First-principles data

Formula	System	Theory	Remark	Harmonic wavenumber [cm-1]
OH-terminated α-cristobalite SiO2(101) with 4.9 single Si-OH groups per nm²	band of the O-H stretch of hydrogen-bonded OH bonded to Ta (one mode per cell) at the reacting site after the step Ta-O-H* + HfCl4 → Ta-O-HfCl3* + HCl (earlier: TaCl5 binds at O-H and loses Cl as HCl, then H2O replaces the grafted group's Cl with OH, releasing HCl (four times)), 1.6 nm² cell	PBEsol	such values missed their lab check in r2SCAN+rVV10; the product may have lower forms	3164